the protolysis of Ru(Et)Cp(CO)2 with CH3CH2OH in the gas phase, yielding Ru(CH3CH2O)(C2H5)(CO)2 + CpH was studied in ωB97X-D3(BJ), where its activation entropy at 298 K and 1 bar relative to the separated reactants on the singlet surface equals -176.5 J/(mol K) and its ZPE correction to the singlet barrier height measured from the isolated reactants equals -9.4 kJ/mol.
Within ωB97X-D3(BJ), the gas-phase reaction TiF4 + CH3CH2OH → Ti(CH3CH2O)F3 + HF is found to have an activation entropy at 298 K and 1 bar relative to the separated reactants on the singlet surface of -155.2 J/(mol K) and a ZPE correction to the singlet barrier height measured from the isolated reactants of -4.5 kJ/mol.